* amorphous InGaZnO4, Zn atom (neighbours O at 1.91, 1.91, 1.97 and 2.39 Å; nearest metal Ga at 2.84 Å; 2.69 Å from the defect) at an O vacancy (charge +2; the missing O was bonded to 1 In, 1 Ga and 1 Zn; nearest metals In at 2.2 Å, Ga at 2.4 Å, Zn at 2.7 Å, Zn at 2.8 Å and In at 3.2 Å): LAK on r2SCAN geometries (remark: such values missed their lab check; a learned potential made the glass) zinc-67 quadrupolar coupling C_Q 40.8 MHz, quadrupolar asymmetry 0.50